Computed values

[DFT-PBEsol] ordered LaGe0.5Si0.5 (space group Pmc21, #26): softest optical mode frequency at q = 0 (negative if unstable) = 72.57 cm-1, electron-phonon coupling strength λ = 0.498, mean free path of electrons at 300 K = 3.063 nm